Simulation summary

With PBE, we obtain for orthorhombic MgCoAu (space group No. 38) (at p = 5 GPa) a N(EF) of 0.702 states/eV per atom, a spin polarization near the Fermi level of -51.43 % and a max. atomic spin moment ms of 1.581 μB.

With BLYP, we obtain for rhombohedral La2NiZnS6 (space group No. 148) (at p = 2 GPa) a N(EF) of 0.385 states/eV per atom.

With LDA, we obtain for orthorhombic TiGe2 (space group No. 71) a N(EF) of 0.564 states/eV per atom and a mean magnitude of the group velocity on the Fermi surface of 5.782 10⁵ m/s.

Calculations on tetragonal RuNiAl2 (space group No. 123) (uniaxial strain ∥ [001]: +1.2%) with PBEsol yield a N(EF) of 0.350 states/eV per atom, a mean magnitude of the group velocity on the Fermi surface of 5.383 10⁵ m/s, a strain energy of 1.489 meV/atom and a uniaxial stress (+ tensile, − compressive) of 3.017 GPa.

With rVV10, we obtain for Re2S3Se (space group P3m1) a N(EF) of 0.848 states/eV per atom, a spin polarization near the Fermi level of 26.65 % and a max. atomic spin moment ms of 0.241 μB.

Calculations on orthorhombic VRe2Sn (space group No. 40) (at the lattice parameters of VMn2Sn) with PBE yield a N(EF) of 0.796 states/eV per atom.

Calculations on Ru3Rh2Al5 (space group P4/mmm) (-2% biaxial strain in the (100) plane) with PBE (remark: doubtful: the k-mesh, or the interpolation on it, may be too coarse) yield a N(EF) of 0.556 states/eV per atom.

Calculations on NbMoSe2S2 (space group P-6m2) with PBE+D3(BJ) yield a N(EF) of 0.502 states/eV per atom.